Within HSE06 on r²SCAN geometries, a Zn atom (bonded to 3 O and 1 H; to 4 O without the defect; 1.75 Å from the defect) at an O vacancy holding one H (charge +1; as H on metal; the missing O was bonded to 2 Ga and 1 Zn; nearest metals Ga at 1.8 Å, Zn at 1.8 Å, Ga at 2.9 Å, Zn at 3.8 Å and Ga at 3.9 Å) in amorphous InGaZnO4 (remark: such values missed their lab check; a learned potential made the glass) is found to have an electric quadrupole interaction constant C_Q(⁶⁷Zn) of -27.1 MHz.
A Zn atom (bonded to 4 O; 2.39 Å from the defect) at interstitial H (charge -1; as a hydroxyl; nearest metals Zn at 2.4 Å, Ga at 2.5 Å, Zn at 2.6 Å, In at 2.8 Å and In at 3.0 Å) in amorphous mixed oxide of indium, gallium and zinc in the atomic proportions 5:1:6 was studied in HSE06 on r²SCAN geometries (remark: such values missed their lab check; a learned potential made the glass; it may ionize in a larger cell; metals trap two of the electrons, and in HSE06 such forms are almost never as stable as charge +1), where its electric quadrupole interaction constant C_Q(⁶⁷Zn) equals 31.1 MHz.
A Zn atom (bonded to 4 O at 1.92 to 2.13 Å) in amorphous Ga-Zn-O with Ga:Zn = 1:2 (sample 1, generated by quenching, no defect introduced) was studied in r²SCAN with semicore states (remark: such values missed their lab check; a learned potential made the glass), where its electric quadrupole interaction constant C_Q(⁶⁷Zn) equals 24.2 MHz.
A Zn atom (bonded to 4 O; 3.27 Å from the defect) at an O vacancy holding one H (charge -1; as H on metal; the missing O was bonded to 1 In and 3 Zn; nearest metals In at 1.4 Å, Zn at 1.8 Å, Zn at 2.1 Å, Zn at 2.7 Å and Zn at 3.3 Å) in amorphous In-Zn-O with In:Zn = 1:3 was studied in r2SCAN (remark: such values missed their lab check; a learned potential made the glass; it may ionize in a larger cell; metals trap two of the electrons, and in HSE06 such forms are almost never as stable as charge +1), where its electric quadrupole interaction constant C_Q(⁶⁷Zn) equals 19.7 MHz and its ηQ equals 0.71.
A Zn atom (bonded to 4 O; 2.97 Å from the defect) at an O vacancy (charge +2; the missing O was bonded to 4 Zn; nearest metals Zn at 1.7 Å, Zn at 2.1 Å, Zn at 2.9 Å, Zn at 2.9 Å and Zn at 3.0 Å) in amorphous In-Zn-O with In:Zn = 1:5 was studied in r2SCAN (remark: such values missed their lab check; a learned potential made the glass), where its electric quadrupole interaction constant C_Q(⁶⁷Zn) equals 16.7 MHz and its ηQ equals 0.30.
A Zn atom (bonded to 4 O at 1.84 to 2.26 Å) in amorphous In-Ga-Zn oxide (In:Ga:Zn = 1:1:2) (defect-free, quenched sample 2) was studied in r2SCAN (remark: such values missed their lab check; a learned potential made the glass), where its electric quadrupole interaction constant C_Q(⁶⁷Zn) equals -40.1 MHz and its ηQ equals 0.84.
A Zn atom (bonded to 4 O at 1.91 to 2.21 Å) in amorphous In-Ga-Zn oxide (In:Ga:Zn = 3:1:2) (defect-free, quenched sample 1) was studied in r²SCAN with semicore states (remark: such values missed their lab check; a learned potential made the glass), where its electric quadrupole interaction constant C_Q(⁶⁷Zn) equals -18.6 MHz.
A Zn atom (bonded to 4 O; 3.84 Å from the defect) at an O vacancy holding two H (charge 0; as two H on metals; the missing O was bonded to 1 Ga and 2 Zn; nearest metals Zn at 1.8 Å, Zn at 1.9 Å, Ga at 2.4 Å, Zn at 3.3 Å and Ga at 3.3 Å) in amorphous mixed oxide of indium, gallium and zinc in the atomic proportions 1:1:4 was studied in r2SCAN (remark: such values missed their lab check; a learned potential made the glass), where its electric quadrupole interaction constant C_Q(⁶⁷Zn) equals 16.2 MHz and its ηQ equals 0.84.
Within r2SCAN, a Zn atom (bonded to 4 O; 3.85 Å from the defect) at an O vacancy holding two H (charge +2; as one H on metal and a hydroxyl; the missing O was bonded to 3 In and 1 Ga; nearest metals Ga at 1.8 Å, In at 2.3 Å, In at 2.3 Å, In at 2.3 Å and In at 3.5 Å) in amorphous mixed oxide of indium, gallium and zinc in the atomic proportions 5:1:3 (remark: such values missed their lab check; a learned potential made the glass) is found to have an electric quadrupole interaction constant C_Q(⁶⁷Zn) of 26.2 MHz and a ηQ of 0.86.
Within r2SCAN, a Zn atom (bonded to 4 O at 1.89 to 2.02 Å) in amorphous mixed oxide of indium, gallium and zinc in the atomic proportions 1:3:2 (sample 4, generated by quenching, no defect introduced) (remark: such values missed their lab check; a learned potential made the glass) is found to have an electric quadrupole interaction constant C_Q(⁶⁷Zn) of -23.8 MHz and a ηQ of 0.38.
A Zn atom (bonded to 4 O; 3.79 Å from the defect) at an O vacancy holding one H (charge -1; as H on metal; the missing O was bonded to 1 Ga and 2 Zn; nearest metals Zn at 1.8 Å, Zn at 2.1 Å, Zn at 2.7 Å, Zn at 2.7 Å and Ga at 2.9 Å) in amorphous Ga-Zn oxide (Ga:Zn = 1:5) was studied in HSE06 on r²SCAN geometries (remark: such values missed their lab check; a learned potential made the glass; metals trap two of the electrons, and in HSE06 such forms are almost never as stable as charge +1), where its electric quadrupole interaction constant C_Q(⁶⁷Zn) equals -4.8 MHz.
A Zn atom (bonded to 4 O at 1.93 to 2.06 Å) in amorphous In-Zn oxide (In:Zn = 1:1) (defect-free, quenched sample 4) was studied in r²SCAN with semicore states (remark: such values missed their lab check; a learned potential made the glass), where its electric quadrupole interaction constant C_Q(⁶⁷Zn) equals 26.6 MHz.
A Zn atom (bonded to 4 O and 1 H; to 4 O without the defect; 1.99 Å from the defect) at interstitial H (charge -1; as H on metal; nearest metals Ga at 1.7 Å, Zn at 2.0 Å, Zn at 2.4 Å, Zn at 2.8 Å and Zn at 3.2 Å) in amorphous In-Ga-Zn oxide (In:Ga:Zn = 2:1:3) was studied in LAK on r²SCAN geometries (remark: such values missed their lab check; a learned potential made the glass; usually not the lowest form at this charge), where its electric quadrupole interaction constant C_Q(⁶⁷Zn) equals 19.1 MHz.
A Zn atom (bonded to 3 O and 1 H; to 4 O without the defect; 1.93 Å from the defect) at an O vacancy holding one H (charge -1; as H on metal; the missing O was bonded to 2 In, 1 Ga and 1 Zn; nearest metals In at 2.0 Å, Zn at 2.0 Å, Ga at 2.5 Å, In at 2.6 Å and Zn at 3.1 Å) in amorphous In-Ga-Zn oxide (In:Ga:Zn = 1:3:6) was studied in LAK on r²SCAN geometries (remark: such values missed their lab check; a learned potential made the glass; the structure isn't a minimum in HSE06; metals trap two of the electrons, and in HSE06 such forms are almost never as stable as charge +1; includes a lasting rearrangement of the glass), where its electric quadrupole interaction constant C_Q(⁶⁷Zn) equals 42.3 MHz.
A Zn atom (bonded to 5 O; 3.92 Å from the defect) at an O vacancy holding one H (charge +1; as H on metal; the missing O was bonded to 2 In and 2 Zn; nearest metals In at 2.1 Å, In at 2.3 Å, Zn at 2.5 Å, Zn at 3.1 Å and In at 3.7 Å) in amorphous mixed oxide of indium, gallium and zinc in the atomic proportions 2:1:2 was studied in r2SCAN (remark: such values missed their lab check; a learned potential made the glass), where its electric quadrupole interaction constant C_Q(⁶⁷Zn) equals 25.5 MHz and its ηQ equals 0.61.
Within r2SCAN, a Zn atom (bonded to 4 O and 1 H; to 5 O without the defect; 1.99 Å from the defect) at an O vacancy holding one H (charge -1; as H on metal; the missing O was bonded to 2 In and 1 Zn; nearest metals In at 2.0 Å, Zn at 2.3 Å, In at 2.5 Å, Ga at 2.8 Å and Ga at 3.4 Å) in amorphous mixed oxide of indium, gallium and zinc in the atomic proportions 3:2:1 (remark: such values missed their lab check; a learned potential made the glass; it may ionize in a larger cell; metals trap two of the electrons, and in HSE06 such forms are almost never as stable as charge +1) is found to have an electric quadrupole interaction constant C_Q(⁶⁷Zn) of 22.1 MHz and a ηQ of 0.78.
A Zn atom (bonded to 4 O; 2.49 Å from the defect) at an O vacancy holding one H (charge +1; as H on metal; the missing O was bonded to 2 Ga and 1 Zn; nearest metals Zn at 1.9 Å, Ga at 2.1 Å, Ga at 2.2 Å, Ga at 3.2 Å and Zn at 3.2 Å) in amorphous Ga-Zn-O with Ga:Zn = 1:1 was studied in LAK on r²SCAN geometries (remark: such values missed their lab check; a learned potential made the glass), where its electric quadrupole interaction constant C_Q(⁶⁷Zn) equals 22.6 MHz.
A Zn atom (bonded to 5 O at 2.01 to 2.15 Å) in amorphous mixed oxide of indium, gallium and zinc in the atomic proportions 2:1:1 (sample 1, generated by quenching, no defect introduced) was studied in LAK on r²SCAN geometries (remark: such values missed their lab check; a learned potential made the glass), where its electric quadrupole interaction constant C_Q(⁶⁷Zn) equals -8.7 MHz.
A Zn atom (bonded to 4 O; 2.80 Å from the defect) at interstitial H (charge -1; as H on metal; nearest metals In at 1.9 Å, In at 1.9 Å, Zn at 2.8 Å, Zn at 2.9 Å and In at 3.1 Å) in amorphous In-Zn oxide (In:Zn = 5:1) was studied in r2SCAN (remark: such values missed their lab check; a learned potential made the glass; usually not the lowest form at this charge; includes a lasting rearrangement of the glass), where its electric quadrupole interaction constant C_Q(⁶⁷Zn) equals 18.0 MHz and its ηQ equals 0.27.